Computed values

Formula, Space group, Method, Formation energy from the elements [eV atom⁻¹]
ordered Cd₀.₈Zn₀.₂Se, I4̄m2, r²SCAN, -0.8
TiIrCu₂, P4/mmm, LDA, -0.3